Simulation summary

transition-state theory on r2SCAN+rVV10 run on single Pd adatom at a close-packed step of Al(100) (remark: this method missed its lab check on barriers; the prefactor is assumed, and may be tenfold off) finished: rate per path of descending the step by exchange (25 °C) = 1.1e+06 s⁻¹, rate per path of descending the step by exchange (100 °C) = 2.1e+07 s⁻¹, rate per path of descending the step by exchange (250 °C) = 6.4e+08 s⁻¹, rate per path of descending the step by exchange (400 °C) = 4.3e+09 s⁻¹